P in place of one Si atom in the top plane of the Si-terminated hexagonal MoSi2(10-11) surface; RPBE on rescaled rev-vdW-DF2 geometries (remark: the same calculation in rev-vdW-DF2 missed its lab check on pure metals); ΔE for host + PH3(g) → host with P in place of one Si + 3/2 H2(g) + Si(s) -0.58 eV; segregation energy E_seg with respect to the same type of site at a depth of 4.5 Å (negative if this site is favoured) -1.02 eV
Pt in place of one Si atom 0.6 Å below the Ni-terminated δ-Ni2Si(100) surface, axes b < a < c; rev-vdW-DF2 (remark: this method missed its lab check on pure metals; the clean slab may be magnetic); substitution energy E_sub (Pt on the Si site, elemental solid reference states) 1.95 eV
one Ru atom filling a single Si vacancy in the top atomic layer of the Si-terminated (011) facet of IrSi, c > a > b cell setting; RPBE on rescaled rev-vdW-DF2 geometries (remark: the same calculation in rev-vdW-DF2 missed its lab check on pure metals); substitution energy E_sub (Ru on the Si site, elemental solid reference states) 2.75 eV
W substituted at the Ta position in non-crystalline Ta40W35Si25, averaged over sites; RPBE on r²SCAN geometries (remark: not checked against measurements; a learned potential made the glass; only 2 sites gave a value); E_sub (vs. bulk W and bulk Ta) 0.52 eV
one Ga atom filling a monovacancy 2.2 Å beneath the Nb(110) surface; BEEF-vdW on rescaled rev-vdW-DF2 geometries (remark: the same calculation in rev-vdW-DF2 missed its lab check on pure metals); ΔE for host + GaH3(g) → host with Ga in place of one Nb + 3/2 H2(g) + Nb(s) -1.66 eV; segregation energy E_seg with respect to the same type of site at a depth of 4.6 Å (negative if this site is favoured) 0.36 eV
Hf in place of one Si atom 1.4 Å below the Si-terminated MnP-type RhSi(011) surface, axes b < a < c; BEEF-vdW on rescaled rev-vdW-DF2 geometries (remark: the same calculation in rev-vdW-DF2 missed its lab check on pure metals; a whole plane shifted sideways, so it may depend on the slab's size); substitution energy E_sub (Hf on the Si site, elemental solid reference states) 1.05 eV
one Ga atom filling a monovacancy 4.6 Å beneath the Pt(111) surface; r²SCAN+rVV10 on rescaled rev-vdW-DF2 geometries (remark: the same calculation in rev-vdW-DF2 missed its lab check on pure metals); ΔE for host + GaH3(g) → host with Ga in place of one Pt + 3/2 H2(g) + Pt(s) -3.46 eV
Mo substituted at the Ta position in non-crystalline TaC, averaged over sites; RPBE on r²SCAN geometries (remark: not checked against measurements; a learned potential made the glass); E_sub (vs. bulk Mo and bulk Ta) 0.81 eV
Rh substituted at the W position in non-crystalline Ru46W28N26, averaged over sites; RPBE on r²SCAN geometries (remark: not checked against measurements; a learned potential made the glass; only 2 sites gave a value); E_sub (vs. bulk Rh and bulk W) 0.86 eV
Ni substituting for one Si atom at a depth of 0.4 Å in Si-terminated NbSi2(10-12), Ni shifts off the site during geometry optimization; RPBE on rescaled rev-vdW-DF2 geometries (remark: the same calculation in rev-vdW-DF2 missed its lab check on pure metals); substitutional formation energy referenced to ferromagnetic solid Ni and to solid Si 1.08 eV; segregation energy E_seg with respect to the same type of site at a depth of 4.1 Å (negative if this site is favoured) -0.16 eV
Rh(110) with one top-layer Rh atom replaced by Mg; RPBE on rescaled rev-vdW-DF2 geometries (remark: the same calculation in rev-vdW-DF2 missed its lab check on pure metals); substitution energy E_sub (Mg on the Rh site, elemental solid reference states) -1.61 eV; segregation energy E_seg with respect to the same type of site at a depth of 5.2 Å (negative if this site is favoured) -0.80 eV
one Hf atom filling a monovacancy 3.6 Å beneath the Cu(100) surface; rev-vdW-DF2 (remark: this method missed its lab check on pure metals); substitution energy E_sub (Hf on the Cu site, elemental solid reference states) 0.22 eV; segregation energy E_seg with respect to the same type of site at a depth of 5.4 Å (negative if this site is favoured) 0.09 eV
F-doped stepped Mo(321) (one dopant atom on the Mo site 4.0 Å below the surface), F shifts off the site during geometry optimization; r²SCAN+rVV10 on rescaled rev-vdW-DF2 geometries (remark: the same calculation in rev-vdW-DF2 missed its lab check on pure metals); F-for-Mo substitutional energy with μ(F) = E(HF, gas) − ½E(H2, gas) and μ(Mo) = E(solid Mo) per atom 3.76 eV
S substituting for one Si atom at a depth of 6.1 Å in Si-terminated CoSi2(111); RPBE on rescaled rev-vdW-DF2 geometries (remark: the same calculation in rev-vdW-DF2 missed its lab check on pure metals; the thin clean slab is slightly more stable with its upper planes slid); S_Si defect formation energy with chemical potentials from gas-phase H2S minus H2 for S and the elemental solid for Si 1.41 eV
Sb substituting for one Si atom at a depth of 5.6 Å in Si-terminated ZrSi2(021), axes c < a < b; BEEF-vdW on rescaled rev-vdW-DF2 geometries (remark: the same calculation in rev-vdW-DF2 missed its lab check on pure metals); ΔE for host + SbH3(g) → host with Sb in place of one Si + 3/2 H2(g) + Si(s) 0.06 eV
substitutional W at the Ni site 1.6 Å below the Ni/Si-terminated NiSi(010) surface, c > a > b cell setting; BEEF-vdW on rescaled rev-vdW-DF2 geometries (remark: the same calculation in rev-vdW-DF2 missed its lab check on pure metals); incorporation energy of W in place of Ni with respect to crystalline W and ferromagnetic crystalline Ni 1.48 eV; segregation energy E_seg with respect to the same type of site at a depth of 5.0 Å (negative if this site is favoured) -0.61 eV